Calculated properties

We ran r2SCAN ΔSCF on r2SCAN+rVV10 geometries on a surface Hf atom (bonded to 6 O, and to N of the adsorbate; 1.5 Å below the adsorbate-free surface's top heavy atom) beside the adsorbed product of the step O-H* + O-Hf(C5H5)(NMe2)2* → (O)2Hf(C5H5)(NMe2)* + HNMe2 (earlier: HfCp(NMe2)3 binds at O-H and loses NMe2 as HNMe2) on hydroxylated (-111) surface of monoclinic HfO2 with 2.3 terminal and 2.3 bridging OH groups per nm² (adsorption density 0.76 nm⁻²) (remark: its lab check passed, but had no case like this; the product may have lower forms; less sure for a transition metal in a compound) and found that its Hf 4f7/2 BE shift from the substrate signal is -0.08 eV, its Hf 4f7/2 BE shift from the substrate line (initial-state part only) is -0.06 eV and its final-state contribution to the Hf 4f7/2 core-level shift relative to the substrate peak is -0.02 eV.